DFT results

r2SCAN gives La2CuGaSi (Cmcm) a decomposition energy (negative if stable) of 18 meV atom⁻¹ and a density of states at the Fermi level of 0.54 per eV per atom.
r2SCAN gives PrRh2B2 (Fddd) (remark: 4f moments left out) a net magnetization of 0.0 Bohr magnetons per atom.
r2SCAN+rVV10 gives PbGeS2 (P2_1) a cell volume per atom of 24 Å³ per atom.
r2SCAN predicts that the (010) surface plane of Na2PtO2 (Immm) has a surface formation energy of 0.8 J/m².